cubic manganese carbide (Mn4C) (Pm-3m), V_Mn⁰ center (12-fold site), 40-atom cell, C-rich | PBEsol (remark: doubtful: a reported test of magnetic order or of stability may not show what is said of it) | formation energy 2.40 eV
hexagonal barium calcium nickel germanide (BaCaNi4Ge2) (P-6m2), Cu_Ni center (6-fold site), 1 in 16 | r²SCAN | unit cell dimension a 4.098 Å | unit-cell parameter c 10.47 Å | average distance from the impurity site to the 6 nearest atoms 2.457 Å | ΔV_atom/V_atom 0.411 %